DFT results

Crystal	Case	Theory	Formation energy [eV]
rock-salt PbSe	neutral O interstitial, supercell of 32 atoms, under lead-rich conditions	MACE-MPA-0 (machine-learned potential)	-0.58